Ti on Si's site with added H near the interface of nitrided SiO2 on the polar faces of 4H-SiC, 3.1 Å into the 4H-SiC from interface 1, the Si face, (0001), of 4H-SiC against nitrided SiO2
functional: HISS
remark: one site in one model; its depth differs with its charge; not checked against measurements
Eb(H) at constant q = 0 (vs. free H atom, Eb > 0 means bound): 1.89 eV
Eb(H) at constant q = -1 (vs. free H atom, Eb > 0 means bound): 2.85 eV
H binding energy EB w.r.t. the free atom in the p-type limit (EF at the VBM of 4H-SiC, positive means bound): 3.80 eV
energy cost of removing the bound H as a free atom with EF at mid-gap of 4H-SiC: 1.96 eV
BE w.r.t. free H atom (positive = bound, EF at 4H-SiC CB edge): 3.39 eV

V_As+H defect near the interface of a pseudomorphic In0.5Ga0.5As film on InP(001), 0.8 Å into the In0.5Ga0.5As from interface 1
functional: HSE06
remark: one site in one model; not checked against measurements
Eb(H) at constant q = +1 (vs. free H atom, Eb > 0 means bound): 1.96 eV
Eb(H) at constant q = 0 (vs. free H atom, Eb > 0 means bound): 2.80 eV
Eb(H) at constant q = -1 (vs. free H atom, Eb > 0 means bound): 2.52 eV
Eb(H) at constant q = -2 (vs. free H atom, Eb > 0 means bound): 2.59 eV
H binding energy Eb (free-atom reference, positive if bound, EF at In0.5Ga0.5As midgap): 2.37 eV
H binding energy relative to the gas-phase atom (positive when bound, electron chemical potential at the In0.5Ga0.5As CBM): 2.63 eV

an O vacancy with added H near the interface of HfO2 on Si(001), 6.5 Å into the amorphous HfO2 from interface 1, the upper (001) face of Si against HfO2
functional: HSE06
remark: one site in one model; a lower structure may be missing; the passivant doesn't stay bonded at the defect; its depth differs with its charge; not checked against measurements
Eb(H) at constant q = +2 (vs. free H atom, Eb > 0 means bound): 1.87 eV

Cu on Si's site with added H near the interface of SiO2 on Si(001), 3.6 Å into the Si from interface 1
functional: HSE06
remark: one site in one model; not checked against measurements
Eb(H) at constant q = 0 (vs. free H atom, Eb > 0 means bound): 2.87 eV
Eb(H) at constant q = -1 (vs. free H atom, Eb > 0 means bound): 2.53 eV
Eb(H) at constant q = -2 (vs. free H atom, Eb > 0 means bound): 2.56 eV
energy gained on binding a free hydrogen atom when the Fermi level lies at the valence band maximum of silicon: 2.87 eV
hydrogen binding energy referenced to the free atom for a Fermi level in the middle of the silicon band gap (positive when bound): 2.61 eV
BE relative to gas-phase atomic H (EC − EF = 0 in Si, positive = favorable binding): 2.53 eV

O vacancy with extra H near the In-terminated InAs(001)/Al2O3 interface, 0.4 Å into the amorphous Al2O3 from interface 1, the upper cation-terminated (001) face of InAs against Al2O3
functional: HISS
remark: one site in one model; includes a wider rearrangement of the stack; a lower structure may be missing; the passivant doesn't stay bonded at the defect; its depth differs with its charge; not checked against measurements
Eb vs. free H atom (EF = EV of InAs, positive when bound): 2.49 eV
H binding energy Eb (free-atom reference, positive if bound, EF at InAs midgap): 2.21 eV

an O dangling bond (backed by one Hf) with added H near the interface of amorphous HfO2 on monolayer WS2, 2.0 Å into the amorphous HfO2 from interface 1
functional: r2SCAN+rVV10
remark: one site in one model; a lower structure may be missing; not checked against measurements
Eb(H) at constant q = 0 (vs. free H atom, Eb > 0 means bound): 5.05 eV
ΔEb (positive if bound) vs. a free H atom, EF = Ev of monolayer WS2: 5.05 eV
binding energy relative to a free H atom, positive if bound, Fermi level at the gap center of 1L WS2: 4.41 eV
binding energy (positive if bound) relative to a free H atom, Fermi level at the CBM of monolayer WS2: 3.55 eV

interfacial N dangling bond backed by two Si and one Ga, with H added, in Si3N4 on the polar faces of GaN, 1.1 Å into the amorphous Si3N4 from interface 1, the Ga face, (0001), of GaN against Si3N4
functional: HISS
remark: one site in one model; a lower structure may be missing; not checked against measurements
H binding energy Eb (free-atom reference, positive if bound, EF at GaN midgap): 4.22 eV
H binding energy relative to the gas-phase atom (positive when bound, electron chemical potential at the GaN CBM): 2.19 eV

near-interface C_O after H addition in a stack of amorphous Al2O3 on (001)-oriented bixbyite In2O3, 6.2 Å into the bixbyite In2O3 from interface 1
functional: r²SCAN
remark: one site in one model; includes a wider rearrangement of the stack; an unsure charge correction; its depth differs with its charge; the passivant doesn't stay bonded at the defect; not checked against measurements
E_bind referenced to a free H atom (Fermi energy at the VBM of bixbyite-phase In2O3, positive if favorable): 3.41 eV
H removal energy referenced to the free atom at EF = (Ec + Ev)/2 of bixbyite In2O3 (positive if bound): 2.57 eV

H at an O vacancy near the interface of amorphous Al2O3 with ZnO(11-20), 0.5 Å into the ZnO from interface 1
functional: r²SCAN
remark: one site in one model; not checked against measurements
Eb(H) at constant q = +1 (vs. free H atom, Eb > 0 means bound): 3.58 eV
H binding energy relative to the gas-phase atom (positive when bound, electron chemical potential at the ZnO CBM): 3.29 eV

H-decorated Au_Si near the (001) Si–Si4O5N2 interface, 3.4 Å into the Si from interface 1
functional: r²SCAN
remark: one site in one model; not checked against measurements
Eb(H) at constant q = +1 (vs. free H atom, Eb > 0 means bound): 2.36 eV
Eb(H) at constant q = 0 (vs. free H atom, Eb > 0 means bound): 2.44 eV
Eb(H) at constant q = -1 (vs. free H atom, Eb > 0 means bound): 2.25 eV
Eb(H) at constant q = -2 (vs. free H atom, Eb > 0 means bound): 2.28 eV
energy gained on binding a free hydrogen atom when the Fermi level lies at the valence band maximum of silicon: 2.44 eV
hydrogen binding energy referenced to the free atom for a Fermi level in the middle of the silicon band gap (positive when bound): 2.40 eV

H-decorated O vacancy near the interface of amorphous Hf0.5Zr0.5O2 on amorphous SiO2, 0.3 Å into the amorphous Hf0.5Zr0.5O2 from interface 1
functional: HSE06
remark: one site in one model; not checked against measurements
Eb(H) at constant q = +1 (vs. free H atom, Eb > 0 means bound): 4.04 eV
Eb(H) at constant q = 0 (vs. free H atom, Eb > 0 means bound): 1.88 eV

N on O's site with added H near the interface of amorphous Al2O3 on β-Ga2O3(-201), 5.9 Å into the β-Ga2O3 from interface 1
functional: r²SCAN
remark: one site in one model; its depth differs with its charge; not checked against measurements
Eb(H) at constant q = 0 (vs. free H atom, Eb > 0 means bound): 4.15 eV
binding energy (positive if bound) relative to a free H atom (Fermi level at the VBM of β-Ga2O3): 4.66 eV
binding energy (positive if bound) relative to a free H atom (Fermi level at mid-gap of β-Ga2O3): 3.55 eV
binding energy (positive if bound) relative to a free H atom (Fermi level at the CBM of β-Ga2O3): 2.04 eV

substitutional carbon (C_O) with additional hydrogen near the a-Al2O3/a-InGa3Zn2O8 heterointerface, 5.9 Å into the amorphous InGa3Zn2O8 from interface 1
functional: HSE06
remark: one site in one model; includes a wider rearrangement of the stack; an unsure charge correction; the passivant doesn't stay bonded at the defect; its depth differs with its charge; not checked against measurements
E_bind of H (isolated-atom reference, positive = stable against loss of the atom), EF at the amorphous InGa3Zn2O8 VBM: 5.22 eV
binding energy Eb referenced to an isolated H atom, positive for a bound state, for the Fermi level at the middle of the amorphous InGa3Zn2O8 band gap: 3.79 eV
energy gain on capture of a free H atom (positive if bound), Fermi level at the a-InGa3Zn2O8 conduction band minimum: 2.36 eV

H-decorated O vacancy near the interface of amorphous ZrO2 on amorphous SiO2, 0.3 Å into the amorphous ZrO2 from interface 1
functional: r²SCAN
remark: one site in one model; a lower structure may be missing; the passivant doesn't stay bonded at the defect; includes a wider rearrangement of the stack; not checked against measurements
Eb(H) at constant q = +2 (vs. free H atom, Eb > 0 means bound): 0.89 eV
E_bind of H (isolated-atom reference, positive = stable against loss of the atom), EF at the amorphous ZrO2 VBM: 4.67 eV

substitutional carbon (C_O) with additional hydrogen near the a-HfO2/a-InGaZnO4 heterointerface, 6.1 Å into the amorphous InGaZnO4 from interface 1
functional: HSE06
remark: one site in one model; includes a wider rearrangement of the stack; an unsure charge correction; its depth differs with its charge; not checked against measurements
Eb(H) at constant q = +4 (vs. free H atom, Eb > 0 means bound): 0.60 eV

C on Ga's site with added H near the interface of Al2O3 on GaN(0001), 1.3 Å into the GaN from interface 1, the Ga face, (0001), of GaN against Al2O3
functional: HSE06
remark: one site in one model; the passivant doesn't stay bonded at the defect; not checked against measurements
Eb(H) at constant q = +1 (vs. free H atom, Eb > 0 means bound): 2.54 eV